DFT results

Task: estimate the r²SCAN result for Co5Ge3(10-11) surface in P63/mcm, no. 193 (7.4 Å slab).
Answer: mean distance to the closest neighbouring atom 2.345 Å, z_max − z_min of the slab's atomic positions 6.781 Å and shortest nearest-neighbor distance 2.321 Å

Q: What does r²SCAN give for a lead dopant on a tin site in Ag2MnSnS4 in I-42m, no. 121 (1-in-4 replacement)?
A: The DOS near EF (about ±0.4 eV) is 0.144 states/eV per atom, the spin polarization around the Fermi energy is 54.27 %, the total spin magnetic moment of the cell is 19.84 μ_B and the maximum site-projected spin moment is 4.344 μ_B.

Q: What does GGA-PBEsol give for La2Rh3Zn in P63/mmc, no. 194?
A: The softest optical mode frequency at q = 0 (negative if unstable) is 41.78 1/cm.

Q: What does GGA-PBEsol give for a neutral Ti vacancy (3-fold site) in Ti4ZnN2 in Cmcm (42-atom cell, from the pure elements)?
A: The energy of formation is 3.37 eV.

Q: What does DFT-LDA give for AlN(110) surface in P42/mnm, no. 136 (9.4 Å slab)?
A: The electron affinity χ is 3.61 eV.
When AlN (P63mc) is measured, the electron affinity is 1.9 eV.

Q: What does HSE give for neutral interstitial calcium in SrCa2Ag9 in C2/m, no. 12 (simulation box of 36 atoms)?
A: The DOS near EF (about ±0.4 eV) is 0.381 states/eV per atom.

Q: What does r²SCAN give for Cs2TeO2F4(010) surface in C2/m, no. 12 (6.3 Å slab)?
A: The calculated electronic band gap is 4.13 eV.

Task: estimate the r²SCAN result for a neutral cesium monovacancy in CsCu3S2 in P-3m1, no. 164 (36-atom supercell, referenced to the pure elements).
Answer: energy of formation 3.46 eV

Q: What does GGA-PBEsol give for a film with its surfaces parallel to the (110) planes of Ba2AuP (about 8 Å thick, orientation given in the ordered crystal's axes, with arsenic in place of the outermost phosphorus)?
A: The calculated smallest valence-to-conduction band gap at the same k-point is 0.307 eV.

Q: What does r²SCAN give for Nb4RhPt3(110) surface in P4/mmm, no. 123 (7.9 Å slab)?
A: The mean distance to the closest neighbouring atom is 2.746 Å, the z_max − z_min of the slab's atomic positions is 5.977 Å and the shortest nearest-neighbor distance is 2.697 Å.

Q: What does HSE give for TaCrGaC in P-3m1 (remark: doubtful: it includes the strain energy of another functional's geometry)?
A: The formation enthalpy is -0.09 eV/atom.

Task: estimate the r²SCAN result for a sulfur dopant on a chlorine site in Ba3SiCl2 in Immm, no. 71 (1-in-10 replacement).
Answer: substitutional energy 0.12 eV

Task: estimate the r²SCAN-L result for neutral indium on the arsenic site in Ta4InC2As in P-6m2, no. 187 (32-atom supercell, referenced to the pure elements) (remark: doubtful: it includes the strain energy of another functional's geometry).
Answer: energy of formation 2.13 eV

Q: What does HSE give for a chlorine dopant on a tellurium site (3-fold site) in AsTe2 in C2/m, no. 12 (1-in-24 replacement) (remark: doubtful: the cells may differ in a second way, such as a distortion that only some of them made, so their differences needn't come from the stated change)?
A: The calculated energy gap between occupied and unoccupied states is 0.000 eV.

Q: What does DFT-LDA give for a silver dopant on a platinum site in Pt2B in P63/mmc, no. 194 (1-in-16 replacement)?
A: The DOS near EF (about ±0.4 eV) is 0.457 states/eV per atom.

Q: What does SevenNet-l3i5 (machine-learned potential) give for CaTa2Ru3 in P4/mmm?
A: The bulk modulus B is 137 GPa.

Q: What does rVV10 give for a bismuth dopant on a tellurium site (site 7 of 7) in WMo3STe7 in P1, no. 1 (1-in-28 replacement) (remark: doubtful: it relaxed to a cell whose proportions differ from the given one's by over 8%)?
A: The total spin magnetic moment of the cell is 0.781 μ_B and the maximum site-projected spin moment is 0.230 μ_B.

Q: What does r²SCAN give for LaY2In6 in P6/mmm, no. 191?
A: The a-axis lattice constant is 8.556 Å, the lattice parameter c is 3.723 Å, the D_calc is 7.075 g/cm³, the mean distance to the closest neighbouring atom is 3.007 Å and the shortest nearest-neighbor distance is 2.807 Å.

Q: What does HSE give for I substituting for Br in Fr2LuAgBr6 in I4/mmm (1 in 18) (remark: doubtful: it includes the strain energy of another functional's geometry)?
A: The substitutional energy is 0.59 eV.

Q: What does GGA-PBEsol give for Co4ZnGa3 in P4/mmm, no. 123?
A: The elastic stiffness constant C33 is 281.8 GPa, the elastic stiffness constant C44 is 129.3 GPa, the VRH Poisson's ratio is 0.289, the polycrystalline longitudinal elastic wave velocity vl is 5.928 km s⁻¹, the transverse wave speed cT in a polycrystalline solid is 3.227 km s⁻¹ and the θD^el is 476.2 K.

Q: What does DFT-LDA give for an atomically thin sheet of Pt4S3Se3Te2 in Cm, no. 8 (2 monolayers)?
A: The DOS near EF (about ±0.2 eV) is 0.223 states/eV per atom.

Task: estimate the r²SCAN result for Nb4AuAlC2 in P-6m2.
Answer: calculated electronic band gap 0.00 eV

Q: What does DFT-LDA give for Ba2CN2Br2(010) surface in C2/m, no. 12 (6.9 Å slab) (remark: doubtful: it includes the strain energy of another functional's geometry)?
A: The surface energy is 0.46 J m-2.

Task: estimate the revPBE0 result for ScAlNb2O8 in Cm, no. 8.
Answer: calculated width of the largest electronic gap close to EF 5.634 eV and calculated energy gap between occupied and unoccupied states 5.634 eV